Computed values

Compound  Space group  System  Method  Remark  Result
tetragonal AgTcO$_4$ (001) with a tetragonal SnO (001) overlayer  -  -  r2SCAN+rVV10  -  work of separation 0.564 J/m^2; minimum interfacial distance 2.89 Å; interface dipole Δ -1.58 eV
cubic TaC (100)/monoclinic In$_2$Si$_2$O$_7$ (010) interface  -  -  r2SCAN+rVV10 with HSE06 band edges  this method failed a lab check: a barrier's change between two metals on one substrate  φ$_{Bn}$ 0.679 eV; φ$_{Bp}$ 4.10 eV
cubic Rh (111) with a hexagonal Pt$_2$Si$_3$ (0001) overlayer  -  -  r2SCAN+rVV10  -  work of separation 3.99 J/m^2; minimum interfacial distance 2.24 Å; Φ(Pt$_2$Si$_3$) − Φ(Rh) -0.498 eV
rhombohedral Bi$_2$Se$_3$ (0001) with a rhombohedral CaCN$_2$ (01-12) overlayer  -  -  r2SCAN+rVV10  -  work of separation 0.328 J/m^2; minimum interfacial distance 3.16 Å; interface dipole Δ -0.0261 eV
cubic BaSe (100) with a tetragonal SnF$_4$ (001) overlayer  -  -  r2SCAN+rVV10  -  work of separation 0.366 J/m^2; minimum interfacial distance 2.64 Å; interface dipole Δ 2.64 eV
tetragonal Ba$_2$TiSi$_2$O$_8$ (100) with a hexagonal WSe$_2$ (0001) overlayer  -  -  r2SCAN+rVV10  -  work of separation 0.269 J/m^2; minimum interfacial distance 2.93 Å; interface dipole Δ 0.343 eV
tetragonal LaSF (001) with a cubic Co$_2$MnGa (100) overlayer  -  -  r2SCAN+rVV10  this method failed a lab check: work of separation  work of separation 2.57 J/m^2
Au3Hf on amorphous HfO2  -  -  DFT (r2SCAN)  a learned potential made the glass; this method failed a lab check: effective work function on HfO₂  effective work function 3.86 eV
P-3m1 CaZn2P2(0001) on Fd-3m Si(111), fit 3  -  -  r2SCAN+rVV10  -  minimum interfacial distance 2.35 Å
Tl$_3$Lu gate electrode on HfO$_2$  -  -  DFT (r2SCAN)  a learned potential made the glass  work function of the separated electrode 3.34 eV; work per unit area to separate the interface without relaxation 1.83 J/m^2
orthorhombic SiSe$_2$ (110)/cubic KZnF$_3$ (100) stack  -  -  r2SCAN+rVV10 with HSE06 band edges  -  valence-band offset (SiSe$_2$ minus KZnF$_3$) 1.63 eV; conduction-band offset (SiSe$_2$ minus KZnF$_3$) -2.09 eV
cubic Cu (111) with a cubic Sc$_3$InN (110) overlayer, lattice match 2  -  -  r2SCAN+rVV10  -  work of separation 2.28 J/m^2; minimum interfacial distance 2.34 Å; Φ(Sc$_3$InN) − Φ(Cu) -2.03 eV
Cmcm YGe3(010) on Pnma Cr3C(010)  -  -  r2SCAN+rVV10  -  work of separation 4.67 J/m^2; minimum interfacial distance 2.35 Å; Φ(YGe$_3$) − Φ(Cr$_3$C) 0.167 eV
hexagonal V$_2$AlC (0001)/cubic PbS (100) interface  -  -  r2SCAN+rVV10 with HSE06 band edges  this method failed a lab check: a barrier's change between two metals on one substrate  φ$_{Bp}$ 0.164 eV
cubic HfO$_2$ (110) with a monoclinic La$_2$SiO$_5$ (100) overlayer  -  -  r2SCAN+rVV10  -  work of separation 1.41 J/m^2; minimum interfacial distance 2.06 Å; interface dipole Δ -0.757 eV
CrAgP$_2$Se$_6$ (2L)  -  -  r2SCAN+rVV10  -  layer-breathing force constant per unit area (K$_z$) 48.0 GPa/nm; shear stiffness 11.1 GPa/nm; interlayer gap between outermost atomic planes 3.34 Å
Au on top of Ga$_2$AsSb (001)  -  -  r2SCAN with HSE06 band edges  this method failed a lab check: a barrier's change between two contacts on one III–V crystal; this method failed a lab check: a barrier's change between two nitrides or other such compounds on Si or Ge  φ$_{Bn}$ 0.272 eV; φ$_{Bp}$ 0.140 eV
Zn on amorphous ZrO2  -  -  DFT (r2SCAN)  a learned potential made the glass  work function of the separated electrode 4.14 eV; work per unit area to separate the interface without relaxation 0.889 J/m^2
ErYAl2O6  Pmc21  -  DFT (r2SCAN)  -  B$_0$ 214 GPa
CaZnOS  P6$_3$mc  -  HSE06 with spin-orbit coupling where it matters, at 300 K  -  m*$_{DOS}$,e (HSE06) 0.28 mₑ
ZrGe2  Cmcm  -  DFT (r2SCAN)  -  theoretical density 7.17 g/cc; decomposition energy ΔE$_d$ (compound minus competing phases) -45 meV per atom; cohesive energy per atom 5.10 eV per atom; DOS(E$_F$) 0.26 per eV per atom
MnFeGa  Pnma  -  DFT (r2SCAN)  -  theoretical density 7.57 g/cc; decomposition energy ΔE$_d$ (compound minus competing phases) 13 meV per atom; cohesive energy per atom 3.74 eV per atom; DOS(E$_F$) 0.40 per eV per atom
orthorhombic BiInO$_3$ (100) with a tetragonal AlGaAs$_2$ (112) [zincblende (110)] overlayer  -  -  r2SCAN+rVV10  -  work of separation 1.59 J/m^2; minimum interfacial distance 1.76 Å; interface dipole Δ 0.160 eV
BiCuOTe  P4/nmm  (102)-oriented surface  DFT (r2SCAN)  -  γ$_{surf}$ 0.3 J/m^2